Calculated properties

ωB97M-V/SMD//B3LYP-D4 with no outer waters predicts that Y(C6H4O7)(H2O)5⁻ (aq) (dodecahedral, singlet, ligand bound by 1 alcohol O and 2 carboxyl O; ligand, in any protonation state: citrate) has a Wiberg bond order, Y to the alcoholic O of the ligand of 0.55, an Y–O(carboxyl) Wiberg bond index of 0.38, a minimum yttrium–water Wiberg bond index of 0.27 and a WBI_max(Y–OH₂) of 0.29.